First-principles data

crystal; symmetry; system; measured; functional; calculated band gap [eV]
Mg(SO3F)2·2H2O; P-1; -; -; HSE06+D3; 7.91
TaTlF6; Fm-3m; -; -; HSE; 6.69
ScBa2NaO4; P4/mmm; -; -; HSE; 1.98
SrPbF4; P4/mmm; -; -; r²SCAN+rVV10; 4.64
Li2CuN; Pnma; -; -; HSE; 0.74
SnNaRbS2; Pnma; -; -; HSE; 1.21
VMo2Si6; I4/mmm; no spin; -; r²SCAN; 0.00
IrCsS2; R-3m; -; -; HSE; 2.27
alpha-PbF2; -; -; PbF2 (phase not stated): band gap 5.8 eV (300 K); HSE; 5.05
Ga3BeSbTe4; P1; -; -; HSE; 1.76
CdSr3Cl8; R-3m; -; -; HSE; 4.28
PdMgBiRbO6; P6322; -; -; HSE; 3.61